{"compound": "Zr5Zn2Sn", "space_group": "Fmmm", "method": "BEEF-vdW", "density of states N(E) averaged over approximately EF ± 0.4 eV [states/eV per atom]": 1.343}
{"compound": "NbSnS2Se2", "space_group": "P-3m1", "system": "Al substituting for Sn, 1 in 4", "method": "SCAN+rVV10", "density of states N(E) averaged over approximately EF ± 0.4 eV [states/eV per atom]": 0.322}
{"compound": "Y2Pt4GeSi3", "space_group": "P-4m2", "system": "neutral Si vacancy (4-fold site), 30-atom cell", "method": "SCAN+rVV10", "density of states N(E) averaged over approximately EF ± 0.4 eV [states/eV per atom]": 0.451}
{"compound": "rhombohedral PtNi2Si3", "space_group": "R3m", "system": "bismuth-on-silicon substitution (site 1 of 3), 1 of 12 replaced", "method": "optB88-vdW", "density of states N(E) averaged over approximately EF ± 0.4 eV [states/eV per atom]": 0.404}
{"compound": "trigonal Ti3S5Te", "space_group": "P3m1", "system": "neutral titanium vacancy (site 3 of 3), supercell of 36 atoms", "method": "rVV10", "density of states N(E) averaged over approximately EF ± 0.4 eV [states/eV per atom]": 0.335}
{"compound": "La4O", "space_group": "R-3m", "system": "Ba substituting for La (12-fold site), 1 in 28", "method": "SOGGA", "density of states N(E) averaged over approximately EF ± 0.4 eV [states/eV per atom]": 1.037}
{"compound": "orthorhombic MnAl6", "space_group": "Cmcm", "system": "silver-on-manganese substitution, 1 of 6 replaced", "method": "r²SCAN", "density of states N(E) averaged over approximately EF ± 0.4 eV [states/eV per atom]": 0.304}
{"compound": "rhombohedral AuBi2As", "space_group": "R3m", "method": "GGA-PBEsol", "density of states N(E) averaged over approximately EF ± 0.4 eV [states/eV per atom]": 0.424, "VRH shear modulus G [GPa]": 18.83, "Hill-averaged Young's modulus [GPa]": 51.94, "elastic constant C11 [GPa]": 82.29, "elastic constant C12 [GPa]": 53.95, "elastic constant C13 [GPa]": 70.67}
{"compound": "orthorhombic Ca3Pt3Cu", "space_group": "Cmcm", "system": "neutral copper vacancy, supercell of 42 atoms", "method": "r²SCAN", "density of states N(E) averaged over approximately EF ± 0.4 eV [states/eV per atom]": 0.381}
{"compound": "hexagonal Mn6Co6WGe5", "space_group": "P-62m", "system": "distant dopant pair", "method": "HSE", "density of states N(E) averaged over approximately EF ± 0.4 eV [states/eV per atom]": 0.302, "electron spin polarization in an energy window around EF [%]": -25.51, "max. atomic spin moment ms [μB]": 3.700}
{"compound": "monoclinic Ga3SiSn4Bi4", "space_group": "Cm", "method": "r²SCAN", "density of states N(E) averaged over approximately EF ± 0.4 eV [states/eV per atom]": 0.436, "highest zone-center phonon frequency of the computed cell [1/cm]": 184.1}
{"compound": "trigonal YGa3Al2", "space_group": "P-3m1", "system": "neutral gallium vacancy (10-fold site), supercell of 36 atoms", "method": "r2SCAN+D3(BJ)-ATM", "remark": "doubtful", "density of states N(E) averaged over approximately EF ± 0.4 eV [states/eV per atom]": 0.357}